| compound | space group | case | method | remark | result | lab value |
|---|---|---|---|---|---|---|
| Sc2HfN | Immm | +1.2% biaxial strain in the (001) plane | LDA | - | density of states within about 0.2 eV of the Fermi level 0.881 states/eV per atom; mean Fermi velocity 2.663 10⁵ m/s | - |
| Al6 As3 Ga1 Sb4 | R3m, rhombohedral | - | PBEsol | - | volume 26 Å³/atom | - |
| CdSb-type zinc monoarsenide | - | -2.4% strain applied along the [010] axis | r2SCAN | - | longest distance from As to its first shell of neighbours 2.671 Å; mean transverse strain 0.637 % | - |
| Mn-Tl-Al compound Mn₄TlAl | Cmmm, orthorhombic | - | LDA | - | density of states within about 0.2 eV of the Fermi level 1.002 states/eV per atom | - |
| Mg1 S1 Te3 Zn3 | Pmm2, orthorhombic | - | HSE06 | - | theoretical band gap 2.2 eV | - |
| Al5 P1 Sb4 | I-4, tetragonal | - | PET-OMAD-S (machine-learned potential) | without LO-TO splitting | highest zone-center phonon 388 cm-1 | - |
| Mo-Ni compound MoNi₃ | P6₃/mmc, hexagonal | - | r2SCAN | - | resistivity at 300 K 33 μΩ cm | - |
| Be3 Cd1 S3 Se1 | Pmm2, orthorhombic | ε = +3% along [100], all other strain components zero | HSE06 | - | theoretical smallest direct gap 3.464 eV; energy relative to the unstrained cell 6.968 meV/atom; uniaxial stress, positive in tension 4.163 GPa | - |
| Mg-Sn-Bi compound MgSnBi₂ | I-42d, tetragonal | - | LDA | - | volume 36 Å³/atom | - |
| D022 VPd₃ | - | - | vdW-DF2 | - | lowest optical phonon at the zone centre (negative if imaginary) 116.6 cm⁻¹ | - |
| SrGa3Al | I4mm | - | OFR2 | - | density of states within about 0.2 eV of the Fermi level 0.209 states/eV per atom | - |
| bismuth tantalate (BiTaO₄) | Cm, monoclinic | - | HSE06 | - | theoretical band gap 4.2 eV | BiTaO4 (phase not stated): band gap 2.7 eV |
| Al-Hf-Bi compound AlHfBi | P4/nmm, tetragonal | - | PET-OMat-S (machine-learned potential) | - | formation energy -0.1 eV/atom | - |
| Cs₄BeAs₂ (cesium beryllium arsenide) | R-3m, rhombohedral | - | PET-OMat-S (machine-learned potential) | without LO-TO splitting | highest zone-center phonon 738 cm-1 | - |
| MnZn₃Te₄ (manganese zinc telluride) | P-42m, tetragonal | -0.8% (110) biaxial strain | r²SCAN+rVV10 | - | magnetic moment 0.0 μB/atom | - |
| theta-manganese mononitride | - | +2.4% (001) biaxial strain | PBEsol+DMFT | - | largest lasting moment of a d shell in the paramagnet 3.781 μB; largest instantaneous moment of a d shell 3.945 μB | - |
| V-Co compound VCo | Pm-3m, cubic | - | SCAN | - | volume 12 Å³/atom | - |
| GaAl7Sb8 | P3m1 | - | LDA | doubtful: it includes the strain energy of another functional's geometry | formation energy -0.2 eV/atom | - |
| YZn₂Ge₂ (yttrium zinc germanide) | P-3m1, trigonal | - | r2SCAN | - | density of states within about 0.2 eV of the Fermi level 0.380 states/eV per atom; Drude plasma energy (mean over directions) 5.294 eV; Drude plasma energy (in the basal plane) 5.184 eV; Drude plasma energy (along c) 5.506 eV; resistivity times mean free path, ρλ (mean over directions) 14.10 10⁻¹⁶ Ω m²; resistivity times mean free path, ρλ (in the basal plane) 14.53 10⁻¹⁶ Ω m² | - |
| As3 Ca2 Mg2 P1 Sr2 | Cm, monoclinic | - | PBEsol | - | bulk modulus 45 GPa | - |
| Nb₂VC₃ (niobium vanadium carbide) | P-3m1, trigonal | - | mBEEF | - | volume 10 Å³/atom | - |
| AgCuIn₂Se₄ (silver copper indium selenide) | I-4, tetragonal | - | LDA | - | lowest optical phonon at the zone centre (negative if imaginary) 41.49 cm⁻¹ | - |
| Sr3Bi2Se6 | R-3m | - | LAK | - | theoretical band gap 1.2 eV | - |
| NiAs-type AuSn | - | ε = +3% along [1-100], all other strain components zero | PBEsol | - | density of states within about 0.2 eV of the Fermi level 0.338 states/eV per atom; mean Fermi velocity 11.26 10⁵ m/s; energy relative to the unstrained cell 6.651 meV/atom; uniaxial stress, positive in tension 3.074 GPa | - |
| SnPb₃Ge₈ (tin lead germanide) | Cm, monoclinic | - | PBEsol | - | transverse speed of sound in a polycrystal 1.690 km/s; elastic Debye temperature 186.3 K | - |
| FeIr2Rh2 | Cm | - | SOGGA | not the ground state | density of states within about 0.4 eV of the Fermi level 1.107 states/eV per atom; spin polarisation near the Fermi level 2.73 %; largest spin moment on one atom 2.486 μB; energy of mixing from FeIr4 and FeRh4 in the I4/m structure -15.46 meV/atom | - |
| SrAuZn₂Ge (strontium gold zinc germanide) | I4mm, tetragonal | - | HISS | - | density of states within about 0.2 eV of the Fermi level 0.256 states/eV per atom | - |
| CsCa₂InCl₆ (cesium calcium indium chloride) | R3, rhombohedral | - | r2SCAN | - | volume 31 Å³/atom | - |
| Al2 Be1 P4 Si1 | I-42m, tetragonal | - | PBEsol | - | hole mass (harmonic mean over directions) 0.333 m_e; shear modulus (Hill average) 54.75 GPa; Young's modulus (Hill average) 136.8 GPa; elastic constant C11 139.3 GPa; elastic constant C12 63.88 GPa | - |
| AgIr2Sn2 | P-3m1 | - | vdW-DF2 | - | volume 22 Å³/atom | - |
| HgZn₂Sn₂Te₅ (mercury zinc tin telluride) | Imm2, orthorhombic | - | HISS | doubtful: it relaxed to a cell whose proportions differ from the given one's by over 8% | volume 30 Å³/atom | - |
| Ag₂FePbS₄ (silver iron lead sulfide) | Fmm2, orthorhombic | - | PBEsol | - | density 5.633 g/cm³; mean distance to the nearest neighbour 2.307 Å; lattice constant a 7.797 Å; lattice constant b 8.459 Å; lattice constant c 10.85 Å; mean distance from the Pb site to its 4 nearest neighbours 2.741 Å | - |